First-principles data

r2SCAN+U predicts that Ca3LuTi4O12 (space group Pm, no. 6) has a minimum titanium–oxygen bond distance d_min of 1.95 angstrom, a minimum lutetium–oxygen bond distance d_min of 2.22 angstrom and a minimum calcium–oxygen bond distance d_min of 2.31 angstrom.
r2SCAN gives DyNi2Ge2 (space group I4/mmm, no. 139) a minimum nickel–germanium bond distance d_min of 2.33 angstrom and a minimum dysprosium–germanium bond distance d_min of 3.12 angstrom.
r2SCAN predicts that Zn2Ga4Al5 (space group P-1, no. 2) has a nearest-neighbour spacing d(Ga–Ga) of 2.63 angstrom, a minimum zinc–gallium bond distance d_min of 2.67 angstrom, a minimum zinc–aluminum bond distance d_min of 2.68 angstrom and a minimum gallium–aluminum bond distance d_min of 2.73 angstrom.
r2SCAN predicts that Cu2Au2Ga (space group Cmc21, no. 36) has a nearest-neighbour spacing d(Cu–Cu) of 2.52 angstrom, a minimum copper–gallium bond distance d_min of 2.55 angstrom and a minimum copper–gold bond distance d_min of 2.56 angstrom.
r2SCAN gives IrAu2Zn3 (space group Cmmm) a minimum iridium–zinc bond distance d_min of 2.60 angstrom and a minimum gold–zinc bond distance d_min of 2.66 angstrom.
r2SCAN gives PmTbS3 (space group Pnma, no. 62) a minimum terbium–sulfur bond distance d_min of 2.75 angstrom and a minimum promethium–sulfur bond distance d_min of 2.80 angstrom.
r2SCAN gives CuPdO3 (space group Cmmm) a minimum copper–oxygen bond distance d_min of 1.85 angstrom and a minimum palladium–oxygen bond distance d_min of 1.99 angstrom.
r2SCAN gives K3NaZn2F8 (space group P-3m1, no. 164) a minimum zinc–fluorine bond distance d_min of 1.84 angstrom, a minimum sodium–fluorine bond distance d_min of 2.21 angstrom and a minimum potassium–fluorine bond distance d_min of 2.46 angstrom.
r2SCAN predicts that Zr8VSn2 (space group Immm, no. 71) has a minimum zirconium–vanadium bond distance d_min of 2.62 angstrom, a nearest-neighbour spacing d(Zr–Zr) of 3.01 angstrom and a minimum zirconium–tin bond distance d_min of 3.09 angstrom.
r2SCAN predicts that Y2CoAl3 (space group R-3m, no. 166) has a minimum cobalt–aluminum bond distance d_min of 2.70 angstrom and a minimum yttrium–aluminum bond distance d_min of 3.16 angstrom.
r2SCAN+U gives FePuF5 (space group C2/c, no. 15) a minimum iron–fluorine bond distance d_min of 1.98 angstrom and a minimum plutonium–fluorine bond distance d_min of 2.25 angstrom.
r2SCAN gives ScHfZr4Ge4 (space group P4/m, no. 83) a nearest-neighbour spacing d(Ge–Ge) of 2.66 angstrom, a minimum zirconium–germanium bond distance d_min of 2.77 angstrom, a minimum scandium–germanium bond distance d_min of 2.80 angstrom and a minimum hafnium–germanium bond distance d_min of 2.82 angstrom.